crystal; symmetry; system; method; electron affinity [eV]
InGaN2; Pmn21; (100) surface, 6.8 Å film; PBE+D3(BJ); 4.66